DFT results

1. AgS6Zr3 (R-3, No. 148): r²SCAN average Ag Bader charge 0.53 e, average Zr Bader charge 2.10 e, average S Bader charge -1.14 e
2. ISiTe (C2/m, No. 12): r²SCAN r²SCAN bandgap excluding SOC 1.43 eV
3. Rh2ScSi (I4/mmm, No. 139): r²SCAN lightness in the CIE L*a*b* color space 72, a* 1, color parameter b* 0.00, CIELAB chroma C* 1
4. TcZn2Zr3 (P4/mmm, No. 123): r²SCAN volume 18.2 Å^3/atom